Calculated properties

DFT-HSE06 predicts that the (11-20) face of Y2TeS [P6_3/mmc, hexagonal] (10.0 Å thick layer) (remark: doubtful: it includes the strain energy of another functional's geometry) has a surface energy of 0.98 J/m².